H-terminated 3C-SiC(001)-(2×1), reaction AlCH3(g) + H* → AlH(CH3)* (insertion in a surface bond) at a surface Si atom, surface cell area 1.52 nm² by transition-state theory on HSE06-D3(BJ)//r2SCAN+rVV10 (remark: not checked against measurements) -> log10(rate/s⁻¹) per free site from the gas at 1 Torr, 1100 °C 1.9, log10(rate/s⁻¹) per free site from the gas at 1 Torr, 1350 °C 2.1, log10(rate/s⁻¹) per free site from the gas at 1 Torr, 1600 °C 2.3, log10 k_ads→TS (k in s⁻¹) at 1100 °C 9.7, log10 k_ads→TS (k in s⁻¹) at 1350 °C 10.2, log10 k_ads→TS (k in s⁻¹) at 1600 °C 10.5